Calculated properties

Crystal, System, Functional, Remark, "Solute binding energy relative to a substitutional site in bulk TiSi2, negative if bound [eV]"
Ta substituting for Ti at the coincidence interface of C54 TiSi2(001) with Si-terminated 3C-SiC(111), "substituting for Ti 0.8 Å from the interface plane, one solute atom per 0.59 nm², matched at 3:7 surface cells, rotated by 10.7°, SiC strained by 1.6% and 1%, with a the shortest axis and c the longest", r²SCAN, "not checked against measurements; an idealized interface, with no sites tried inside the SiC", 0.54
Sn substituting for Ti at the (131) twin boundary in C54 TiSi2, "substituting for Ti 1.3 Å from the boundary plane, one solute atom per 0.73 nm², with a the shortest axis and c the longest", r²SCAN, not checked against measurements, -0.01